Simulation summary

Compound; System; Theory; Remark; Bader charge of Cl (ground state) [e]; Bader charge of Cl (with the core hole, counting its charge) [e]; Adsorbate's gain of Bader electrons with the core hole (which overstates the charge transfer)
hydroxylated monoclinic HfO2(001) surface (7.6 bridging OH/nm²); "Cl atom (in Cl2Hf; bonded to Hf, and to Hf of the surface; accepting an H bond from O) of the adsorbed product of the step O-H* + O-HfCl3* → (O)2HfCl2* + HCl (earlier: HfCl4 binds at O-H and loses Cl as HCl), coverage 0.95 per nm²"; r2SCAN on r2SCAN+rVV10 geometries; the product may have lower forms; -0.70; 0.04; 0.24
Si0.5Ge0.5(100)-(2×1), with one H on each dimer atom; "Cl atom (in Cl3Si; bonded to Si; one of 3 alike) of the adsorbed product of the step Si-H* + SiCl4 → Si-SiCl3* + HCl, coverage 0.82 per nm²"; r2SCAN on r2SCAN+rVV10 geometries; "one random arrangement of the alloy; the product may have lower forms"; -0.74; 0.00; 0.33
clean, distorted cubic TaN(100) surface; "Cl atom (bonded to Ta of the surface; one of 2 alike) of reacted GeCl4 (split into Cl2Ge (on Ta) and 2 × Cl (on Ta)), coverage 0.65 per nm²"; r2SCAN on r2SCAN+rVV10 geometries; "the thin slab distorts; the surface is metastable, as it has a lower form; other products may be lower"; -0.65; 0.00; 0.48
low-cristobalite SiO2(101) covered with OCH3 at an areal density of 4.9 nm⁻²; "Cl atom (in AlCl2; bonded to Al; one of 2 alike) of reacted AlCl3 (split into AlCl2 (on O) and CH3Cl (with CH3 from the slab, with no bond to the surface)), coverage 0.61 per nm²"; r2SCAN on r2SCAN+rVV10 geometries; other products may be lower; -0.80; 0.02; 0.14